DFT results

Within RPBE, NiSi2 (Fm-3m, #225) (CaF2-type, under uniaxial tensile stress along [111]) (remark: the same calculation in r2SCAN missed its lab check; in r2SCAN an instability sets in before the peak) is found to have a theoretical tensile strength, taken at the first true-stress peak of 21.9 GPa.

the Σ9 (114)[1-10] symmetric tilt grain boundary in fcc Cu (pulled along its normal at 0 K with the lateral lattice held, 54-site bicrystal 2.5 Å across at its narrowest with boundaries 12 Å apart, 450 eV cutoff) was studied in RPBE (remark: not checked against measurements; a lower structure of the boundary may exist; the cell's two boundaries interact; a rearranged structure's, as it gave way in part first, so it may depend much on the loading steps; usually a few % past an instability), where its theoretical tensile strength from the maximum of the normal stress–strain curve equals 13.8 GPa.

TiO2 (I4_1/amd, #141) (anatase, pulled along [001] with all other stresses relaxed to zero) was studied in r2SCAN (remark: this method missed its lab check; in r2SCAN an instability sets in before the peak), where its theoretical tensile strength, taken at the first true-stress peak equals 17.8 GPa and its ratio of theoretical strength to Young's modulus (σth/E) equals 0.147.

Within RPBE, SiC (P63mc) (wurtzite structure, in tension along [0001], other stresses relaxed) (remark: the same calculation in r2SCAN missed its lab check) is found to have a theoretical tensile strength, taken at the first true-stress peak of 42.9 GPa.

Sn (I4_1/amd, #141) (β-tin-type (A5) structure, tensile loading along [001] with all remaining stresses relaxed to zero) was studied in PBEsol (remark: the same calculation in r2SCAN missed its lab check; in r2SCAN an instability sets in before the peak), where its theoretical tensile strength, taken at the first true-stress peak equals 5.06 GPa.

Within RPBE, InAs (F-43m, #216) (relaxed [111] tensile loading at a fixed hydrostatic pressure of 4 GPa, with the pressurized crystal as the stress and strain reference) (remark: not checked against measurements) is found to have a theoretical tensile strength, taken at the first true-stress peak of 12.1 GPa and an engineering tensile strain at peak stress of 20 %.

Within r2SCAN, an ordered alloy with N on 1 of 8 As sites in GaAs (F-43m) (neutral Ga8As7N cell of symmetry F-43m, in tension along [111], other stresses relaxed) (remark: not checked against measurements; the structure may change to another form before the highest stress; earlier instabilities weren't tested; the guest probably rearranges at a first, lower peak) is found to have an ideal tensile strength (a later, higher peak of the true stress) of 10.7 GPa.

Within PBEsol, ZnO (P6_3mc, #186) (hexagonal wurtzite, hydrostatic pressure held at 8 GPa, stretched along [0001], other stresses kept at their hydrostatic values, stress and strain zeroed after pressurization) (remark: not checked against measurements) is found to have a theoretical tensile strength, taken at the first true-stress peak of 41.5 GPa and an engineering tensile strain at peak stress of 22.5 %.

An ordered alloy with S on 1 of 16 Ru sites in Ru (P6_3/mmc, #194) (neutral Ru15S cell of symmetry Pm, in tension along [0001], other stresses relaxed) was studied in r2SCAN (remark: not checked against measurements; the cell distorts with no load, and only one orientation of that was followed; earlier instabilities weren't tested; the pure host has one before its peak), where its theoretical tensile strength, taken at the first true-stress peak equals 29.3 GPa, its engineering tensile strain at peak stress equals 9.4 % and its Δσ_ideal/σ_ideal(pure host) equals -35.6 %.

Within PBEsol, Sn substituting for Au at the Σ7 (321)[-111] symmetric tilt grain boundary in fcc Au (one Sn atom per 0.32 nm² of boundary, pulled along its normal at 0 K with the lateral lattice held, 44-site bicrystal 5.1 Å across at its narrowest with boundaries 12 Å apart) (remark: not checked against measurements; usually a few % past an instability) is found to have a theoretical tensile strength from the maximum of the normal stress–strain curve of 9.8 GPa.

the Ag Σ3 (111)[1-10] symmetric tilt grain boundary (fcc) (tensile test perpendicular to the GB plane at 0 K with fixed in-plane lattice parameters, 12-site bicrystal 2.9 Å wide at its narrowest, GBs 14 Å apart, E_cut = 450 eV) was studied in PBEsol (remark: not checked against measurements; usually a few % past an instability), where its theoretical tensile strength from the maximum of the normal stress–strain curve equals 15.5 GPa.

Within PBEsol, an ordered alloy with Zr on 1 of 16 Mo sites in Mo (Im-3m, #229) (neutral Mo15Zr supercell, space group Pm-3m, uniaxial tension along [100], transverse stresses relaxed) (remark: not checked against measurements; earlier instabilities weren't tested) is found to have a theoretical tensile strength, taken at the first true-stress peak of 27.7 GPa, an engineering tensile strain at peak stress of 12.5 % and a Δσ_ideal/σ_ideal(pure host) of -8.0 %.